tetragonal Sc3TiNi4(1 0 3) in P4/mmm, No. 123, spin-restricted / r2SCAN / electron work function: 3.56 eV